{"formula": "amorphous InGaZnO4 with a low mass density of 4.75 g cm⁻³", "case": "O atom (bonded to 1 In, 1 Ga and 2 Zn at 1.93 to 2.16 Å), quenched, defect-free, sample ID 5", "xc": "r2SCAN with semicore states", "remark": "such values missed their lab check; a learned potential made the glass", "C_Q (e²qQ/h) of ¹⁷O [MHz]": -2.72}